Calculated properties

1. Ni$_{4}$AuCuSn$_{2}$ [R$\bar{3}$m], (0001)-plane biaxial strain: +3%: DFT-PBEsol a 4.364 Å, cell length c 20.48 Å, mass per unit volume 10.81 g/cm3, mean nearest-neighbour distance 2.508 Å, shortest Cu–X distance (X in the first shell) 2.484 Å, largest Cu–ligand distance in the first coordination shell 2.644 Å
2. BaPbHf2O6 [P4/mmm], at 7.5 GPa: HSE06@PBE calculated bandgap energy 5.0 eV
3. Sn5Cd3O8 [Cm], +2.4% biaxial strain in the (001) plane, other dimensions held: DFT (LDA) calculated direct gap E$_{g}$,dir 0.552 eV
4. TaNbSb2 [Imm2]: DFT-PBEsol (remark: doubtful) shear modulus (VRH average) 52.82 GPa, Hill-averaged Young's modulus 141.0 GPa, ν$_{H}$ 0.335, longitudinal wave velocity of the polycrystalline aggregate 4.530 km/s, v$_{t}$ (polycrystal) 2.256 km/s, θ$_{D}$^el 274.5 K
5. K2SeBr6 [Fm-3m], -2% uniaxial strain along [111]: HSE06@PBE calculated direct gap E$_{g}$,dir 2.656 eV
6. Y$_{3}$ScCu$_{4}$ [Im$\bar{3}$m], (001)-plane biaxial strain: -3%: DFT-PBE mass per unit volume 6.009 g/cm3, mean nearest-neighbour distance 2.941 Å, shortest Y–X distance (X in the first shell) 2.941 Å, largest Y–ligand distance in the first coordination shell 2.941 Å, strain along the (001) plane normal 2.929 %
7. TiOHCl [Pmm2], (001)-plane biaxial strain: -0.8%: DFT-PBEsol largest H–ligand distance in the first coordination shell 0.995 Å, strain along the (001) plane normal 0.425 %
8. RbNaLi2O2 [Pmn21], -1.2% uniaxial strain along [001]: DFT-PBEsol orientationally averaged effective hole mass (harmonic average) 1.789 m₀, strain energy 0.335 meV/atom, uniaxial stress σ (positive in tension) -0.333 GPa
9. KLaTiNbO6 [No. 216], at 2.5 GPa: optB88-vdW average volume per atom 12 Å^3/atom
10. TiMo [Pm-3m]: MACE-MPA-0 (machine-learned potential) average volume per atom 16 Å^3/atom
11. NbWS3Te [P3m1]: DFT (r2SCAN) DOS within ~0.2 eV of E$_{F}$ 0.452 states/eV per atom
12. HfTi$_{3}$C$_{3}$N [R3m], (0001) in-plane biaxial strain of -1.5%, no out-of-plane cell relaxation: DFT-PBEsol DOS within ~0.2 eV of E$_{F}$ 0.179 states/eV per atom, strain energy 10.16 meV/atom, ⟨σ$_{∥}$⟩ (tension positive) -10.63 GPa